According to HSE06, BaCu3Si (#129) has a calculated energy band gap of 0.0 eV.
According to r2SCAN, Al2PSb (#166) has a mean atomic volume of 20 Å³/atom.
According to PBEsol, Tl2K2SeS (Pmc21) (1 + 1 superlattice) has a mean atomic volume of 30 Å³/atom.
According to r2SCAN, Cd2Mg4S2Te3Se (#8) has a mean atomic volume of 29 Å³/atom.